First-principles data

The reaction HfCl4 → HfCl3* + Cl* at a full inhibitor layer of pinacolborane (bound by HBpin + H* → BC6H12O2* + H2; 3.3 per nm²) on amorphous HfO2 surface with an OH density of 6.7 nm⁻² (lateral cell area 1.19 nm², under 10 Pa of gas) was studied in transition-state theory on optB88-vdW//r2SCAN+rVV10 (remark: not checked against measurements; from a constrained structure, not a true saddle; one patch of a glass that a learned potential made; the final products' energy is unknown; the top may be a constrained point on the way into the layer; with estimated vibrations), where its log10 of the net rate per site in s⁻¹ at 150 °C, ignoring competing reactions equals -34.0, its log10 of the net rate per site in s⁻¹ at 250 °C, ignoring competing reactions equals -27.7 and its log10 of the net rate per site in s⁻¹ at 350 °C, ignoring competing reactions equals -23.5.

The reaction AlCl3 → AlCl2* + Cl* at a full inhibitor layer of butanethiol (bound by BuSH → C4H9S* + ½ H2; 5.9 per nm²), less one molecule per cell, on bare Mo(110) (1.54 nm² cell) was studied in rev-vdW-DF2//r2SCAN+rVV10 (remark: not checked against measurements), where its reaction energy with the products still adsorbed, referenced to the separated reactants equals -1.76 eV.